First-principles data

Ca₂LaScCu₂Se₆ (#2), superlattice with a 2 + 2 repeat by LAK (remark: doubtful: it includes the strain energy of another functional's geometry) => enthalpy of formation -1.59 eV/atom
Y2CSe (R3m) by SCAN (remark: doubtful: it includes the strain energy of another functional's geometry) => enthalpy of formation -1.36 eV/atom
ordered Ba₀.₅Sr₀.₅NiS₃ (#164), superlattice with a 2 + 2 repeat by r2SCAN meta-GGA => mass per unit volume 4.222 g/cc, mean nearest-neighbour (NN) spacing 2.467 angstrom, lattice parameter along the a axis 6.508 angstrom, unit-cell edge length c 11.47 angstrom, mean separation ⟨d⟩ between barium and its 12 closest neighbors 3.380 angstrom, mean separation ⟨d⟩ between strontium and its 12 closest neighbors 3.365 angstrom
FeMoCoPt (P4/nmm), 1 + 1 superlattice by DFT (PBEsol) => DOS within ~0.4 eV of E_F 0.949 states/eV per atom, degree of spin polarisation around E_F -12.27 %, largest atomic spin magnetic moment 2.623 μ_B
Cs₃RbK₂BiAs (#156), superlattice with a 1 + 1 repeat by DFT-LDA => DOS within ~0.4 eV of E_F 0.799 states/eV per atom
LuScH₂Br₄ (#164), superlattice with a 2 + 2 repeat by r2SCAN+D3(BJ) => hole effective mass (harmonic mean over directions) 2.458 m_e
Ta₂CSeTe, free-standing 2D crystal, two monolayers in the same orientation, tellurium above tantalum by r2SCAN+D3(BJ) (remark: doubtful) => vacuum work function 5.12 eV
cesium gold chloride CsAuCl₄ (#15) by PET-OMAD-S+D3(BJ) (machine-learned potential) => volume 28.8 A^3/atom